DFT results

Compound & Symmetry & Case & Theory & Theoretical widest band gap in the vicinity of the Fermi level [eV] & Theoretical HOMO-LUMO gap [eV] & Total spin moment m$_{s}$ of the cell [μB] & Largest atomic spin magnetic moment [μB] \\
\hline
LaCuO3 & P21/c & neutral Cu vacancy, 40-atom cell & r2SCANh & 1.127 & 1.127 & 3 & 0.847 \\